DFT results

amorphous InGaZnO_x (In/Ga/Zn molar ratio 2/1/3), O atom (neighbours Ga at 1.84 Å (which has 4 O), Zn at 1.95 Å (4 O), In at 2.19 Å (6 O); 3.5 Å from the defect) at an O vacancy holding one H (charge -1; as H on metal; the missing O was bonded to 1 In, 1 Ga and 2 Zn; nearest metals In at 1.9 Å, Ga at 1.9 Å, Zn at 2.4 Å, Zn at 2.4 Å and Zn at 3.4 Å) by DFT (r2SCAN) (remark: not checked against measurements; a learned potential made the glass; it may ionize in a larger cell; metals trap two of the electrons, and in HSE06 such forms are almost never as stable as charge +1; without the cell's charged background, about 0.2 eV higher per unit of positive charge; with the core hole its sign may differ) => initial-state O 1s binding-energy shift (relative to its element's mean in the defect-free film) -0.22 eV, initial-state O 1s binding-energy shift (relative to the same atom without the defect) -0.88 eV
monoclinic HfO2 in P21/c, interstitial Ir, net spin 1 μB at charge +4 and 0 μB at charge +3 by DD-r2SCAN (remark: an unsure charge correction; such values missed their lab check) => emission width at 0 K (electron capture at charge +4) 0.51 eV
N at the coincidence interface of Ir(111) with N-terminated WC-type TaN(0001), one impurity atom per 1.02 nm², near-coincidence match of 16:13 surface cells, in-plane rotation 13.9°, misfit accommodated by straining TaN 2.7% and 2.7% by DFT (r2SCAN) (remark: not checked against measurements; an idealized interface, with no sites tried inside the TaN) => segregation energy from an interstitial site in bulk Ir (negative if bound) (most stable site) -1.46 eV
amorphous In-Ga-Zn oxide (In:Ga:Zn = 2:3:1), O atom (bonded to 2 Ga and 1 Zn; 2.68 Å from the defect) at an O vacancy (charge +2; the missing O was bonded to 1 In and 2 Ga; nearest metals Ga at 2.2 Å, In at 2.3 Å, Ga at 2.4 Å, Ga at 3.4 Å and Zn at 3.5 Å) by LAK on r2SCAN geometries (remark: such values missed their lab check; a learned potential made the glass) => quadrupole coupling C_Q of ¹⁷O 4.45 MHz
1,3-dimethylimidazol-2-ylidene adsorbed on TiN(111), with a full layer of NH in the places of the next N, molecular adsorbate, areal density 1.08 nm⁻² by r2SCAN+rVV10 (remark: an idealized termination) => shortest nonbonded distance from adsorbate C to surface H 2.52 Å
Cu (fcc) Σ=3 asymmetric tilt boundary, GB planes (55-7)/(-1-13), rotation axis [1-10] by RPBE (remark: not checked against measurements; may depend on the cell's size) => work of separation 2.04 J/m²
cubic zinc telluride in F-43m, No. 216, Cu_Zn at the (111) CTB, rotation twin, q = -1 by DFT (r2SCAN) (remark: not checked against measurements) => segregation energy (on the site nearest the fault plane, negative if bound, from the side of the polar fault on which the guest's energy is lower) 0.019 eV, segregation energy (on the lowest site near the fault, negative if bound, from the side of the polar fault on which the guest's energy is lower) 0.009 eV
CH3CN adsorbed on the (111) facet of CoSi2 with Si as the terminating layer by optB88-vdW//rev-vdW-DF2 (remark: the same calculation in rev-vdW-DF2 missed its lab check) => adsorption energy (negative if bound) -1.18 eV, formation energy (against CH4(g), NH3(g) and H2(g)) 2.12 eV